Calculated properties

With DFT-PBEsol, we obtain for SrYAu₂Zn₂ (P-3m1, trigonal) a lowest zone-center optical phonon frequency (negative if imaginary) of 62.06 cm⁻¹.